Simulation summary

Calculations on CoNiCu (space group I4mm) with r2SCAN yield a net magnetic moment μ of 0.8 μB per atom.
With RPBE, we obtain for the (100) surface of FeCoTe2 (space group Imm2) (5.9 Å film) (remark: doubtful) a net magnetic moment μ of 0.5 μB per atom.
Calculations on an Al2NiCo(100) slab (space group #139) (thickness t = 8.1 Å) with PBE yield a net magnetic moment μ of 0.0 μB per atom.
Calculations on a NbVO4(010) slab (space group #14) (thickness t = 4.7 Å) with r2SCAN+D3(BJ) yield a net magnetic moment μ of 0.3 μB per atom.
Calculations on CuCo3 (space group #139) with PBE yield a net magnetic moment μ of 1.3 μB per atom.
With PBE+D3, we obtain for Cu2SiO4 (space group #141) a net magnetic moment μ of 0.3 μB per atom.
Calculations on a Cu2Co(001) slab (space group #139) (thickness t = 16.5 Å) with PBE yield a net magnetic moment μ of 0.5 μB per atom.
With r2SCAN+rVV10, we obtain for 1T-vanadium ditelluride (space group #164) a net magnetic moment μ of 0.4 μB per atom.